Computed values

compound  case  method  remark  transition level above valence band of amorphous In2O3 (+1/0) [eV]
interstitial H near the interface of amorphous HfO2 on amorphous In2O3  3.4 Å into the amorphous HfO2 from interface 1, bonded to 1 O at charge +1, bonded to 2 Hf at charge -1  HISS  one site in one model; one charge is only metastable; its depth differs with its charge; the same calculation in HSE06 missed its lab check  6.51